DFT results

When H on O's site in bixbyite In2O3 in Ia-3 (charge +1, no free-carrier scattering, 1e20 defects/cm³) is calculated with r2SCAN + T-matrix and Boltzmann transport (remark: this method missed its lab check on dopants that give free carriers; the defect's scattering is probably a little low; rough, as an atom is too loosely held to be harmonic), the lattice thermal conductivity at 300 K (with only the defect's force-constant change) is 9.79 W/(m K).

We ran r2SCAN + T-matrix and Boltzmann transport on Mg<sub>C</sub> in 3C-carborundum (q = +4, Mg displaced from the lattice site on relaxation, similar to a vacancy–interstitial complex, without phonon–carrier scattering) (remark: this method missed its lab check on dopants that give free carriers; the defect's scattering is probably a little low; may not be converged in the phonon mesh; rough, as it's largely extrapolated to long waves) and found that its lattice thermal conductivity at 300 K (1e21 defects/cm³) is 68.2 W/(m K).

When P<sub>O</sub> in monoclinic hafnium(IV) oxide in P2<sub>1</sub>/c, No. 14 (3-fold O site, q = +5, relaxed to an off-site P_i–V_O-like geometry, no phonon–carrier scattering, defect density 1e20 cm⁻³, isotropic average) is calculated with r2SCAN + T-matrix and Boltzmann transport (remark: this method missed its lab check on dopants that give free carriers; the host's anharmonic force constants fit less well than usual), the lattice thermal conductivity at 300 K (with only the defect's mass change) is 12.9 W/(m K).

When H<sub>O</sub> in wurtzite beryllium monoxide (q = +1, defect density 1×10²⁰ cm⁻³, without phonon-carrier scattering) is calculated with r2SCAN + T-matrix and Boltzmann transport (remark: this method missed its lab check on dopants that give free carriers; the defect's scattering is probably a little low), the lattice thermal conductivity at 300 K (perpendicular to c) is 190 W/(m K) and the lattice thermal conductivity at 300 K (along c) is 192 W/(m K).